Computed values

Formula, Symmetry, Method, Volume [Å^3/atom]
Ni2GaAl2, P3m1, r²SCAN, 13.5
Ge3SiO8, "Cmmm, orthorhombic", r²SCAN, 8.9